SiHOCH(CH3)2 on Si-terminated C54-TiSi2(111) by rev-vdW-DF2 => shortest bond from adsorbate Si to surface Si 2.50 Å, shortest bond from adsorbate Si to surface Ti 2.54 Å, C-C bond length within the adsorbate 1.52 Å, C-O bond length within the adsorbate 1.44 Å, O-Si bond length within the adsorbate 1.65 Å, Si-H bond length within the adsorbate 1.50 Å
SiH2 adsorbed on the Si-terminated (10-11) surface of hexagonal MoSi2 by rev-vdW-DF2 (remark: some starts fell apart, so it may be short-lived) => shortest bond from adsorbate Si to surface Si 2.47 Å, shortest bond from adsorbate Si to surface Mo 2.50 Å, shortest bond from adsorbate H to surface Mo 1.80 Å, longest Si-H bond length within the adsorbate 1.86 Å